Computed values

Calculations on atomic Br adsorbed on bare cubic TaN(100), distorted (adsorbate density 0.65 nm^-2) with RPBE (remark: the thin slab distorts; the surface is metastable, as it has a lower form) yield a shortest bond from adsorbate Br to surface Ta of 2.61 Å.